{"compound": "AlRu", "space_group": "Pm-3m, #221", "system": "randomly distributed substitutional Si on Al sites, 6.1 defects per 100 lattice sites, i.e. 12% of the Al sublattice", "method": "DFT-PBEsol", "typical spacing from one silicon atom to the closest other silicon atom [Å]": 3.79, "typical separation of Si from its nearest Al neighbour [Å]": 2.96, "typical separation of Si from its nearest Ru neighbour [Å]": 2.50, "typical spacing from one aluminum atom to the closest other aluminum atom [Å]": 2.94, "typical separation of Al from its nearest Ru neighbour [Å]": 2.56, "typical spacing from one ruthenium atom to the closest other ruthenium atom [Å]": 2.91}
{"compound": "SiV3", "space_group": "Pm-3n, #223", "system": "randomly distributed V vacancies, 6.2 per 100 lattice sites, i.e. 8% of the V sublattice, ferromagnetic initialization", "method": "DFT-PBEsol", "typical spacing from one silicon atom to the closest other silicon atom [Å]": 3.92, "typical separation of Si from its nearest V neighbour [Å]": 2.53, "typical spacing from one vanadium atom to the closest other vanadium atom [Å]": 2.31}